| compound | symmetry | case | functional | result |
|---|---|---|---|---|
| MgIr₂O₄ | No. 227 | (001) biaxial strain, ε = +2% | PET-OMAD-S (machine-learned potential) | volume 11.7 Å³ per atom |
| Mo₂Ru₃ | No. 164 | at 5 GPa | r2SCAN meta-GGA | unit-cell edge length a 2.716 angstrom; lattice constant c 22.33 angstrom; ρ 11.53 g cm⁻³; mean NN distance 2.660 angstrom; shortest bond length from Mo to its first coordination sphere 2.685 angstrom; distance from Mo to its farthest first-shell neighbor 2.923 angstrom |